Simulation summary

Q: What does DFT-HSE06 give for rock salt yttrium mononitride (Fm-3m)?
A: The calculated Eg is 1.1 eV.
Experimentally, YN (Fm-3m) has a band gap of 1.5 eV.

Task: estimate the SCAN result for lutetium monotelluride (P6_3/mmc).
Answer: near-Fermi-level density of states (DOS, window half-width ≈ 0.2 eV) 0.788 states/eV per atom and average vF 4.033 10⁵ m/s

Q: What does DFT (LDA) give for a 2D form of ScSbSe2Te (biaxial strain ε∥ = +1%) (remark: without LO-TO splitting)?
A: The maximum zone-center phonon frequency (no LO-TO splitting) is 254 cm⁻¹.

Q: What does DFT-PBE give for SrPbTiSnO6 (P42/mmc)?
A: The highest phonon frequency at q = 0 for the cell used in the calculation is 786.1 cm⁻¹ and the configurational energy (F-43m ordering taken as zero) is 8.144 meV per atom.